Al_Si at the (0001) double Shockley stacking fault (2SSF) of type (6,2) in SiC [No. 186] (4H polytype, Zhdanov notation read towards the Si face, charge state -1) was studied in r2SCAN (VASP) (remark: not checked against measurements; uncertain by about 0.01 eV from the potential step across the fault), where its segregation energy (on the site nearest the fault plane, negative if bound, from the bulk's hexagonal site, from the side of the polar fault on which the guest's energy is lower) equals 0.212 eV and its segregation energy (on the lowest site near the fault, negative if bound, from the bulk's hexagonal site, from the side of the polar fault on which the guest's energy is lower) equals 0.074 eV.